First-principles data

r2SCAN+rVV10 predicts that NbSr2O3N (space group Cc) has a net magnetic moment of 0.00 μB/atom.
r²SCAN predicts that the yttrium aluminum antimonide Y5Al2Sb (space group Cmcm) has a net magnetic moment of 0.00 μB/atom.